DFT results

| Compound | Space group | System | Method | Sn Mössbauer isomer shift with respect to CaSnO3 or SnO2 [mm/s] | QS(Sn) [mm/s] | Principal EFG component Vzz at the Sn site [×10²¹ V/m²] | η of the EFG at Sn |
|---|---|---|---|---|---|---|---|
| monoclinic SnInSc | #14 | tin-119 Mössbauer spectra | r2SCAN | 2.09 | 1.57 | -16.6 | 0.95 |